First-principles data

When an O atom (of a hydroxyl; neighbours In at 2.24 Å (which has 6 O), In at 2.25 Å (5 O), Zn at 2.27 Å (5 O); H at 0.970 Å; 0.97 Å from the defect) at interstitial H (charge +1; as a hydroxyl; nearest metals In at 2.6 Å, In at 2.6 Å, Zn at 2.7 Å, Zn at 2.7 Å and In at 3.0 Å) in In-Ga-Zn oxide (amorphous, 5:1:6 metal atomic ratio) (1 eV line broadening, absolute energy scale set by the measured peak of ZnO) is calculated with r2SCAN with half a core hole (remark: such values missed their lab check; a learned potential made the glass), the onset energy of the oxygen K-edge NEXAFS spectrum at the 0.25 Mb level is 533.28 eV, the O K-edge XAS centroid (528–548 eV) is 539.65 eV, the energy of the 1st of 3 peaks in the oxygen K-edge X-ray absorption spectrum is 535.7 eV, the O K-edge photoabsorption peak location (no. 2 of 3) is 538.3 eV and the oxygen K-edge NEXAFS peak position (3rd peak out of 3) is 542.0 eV.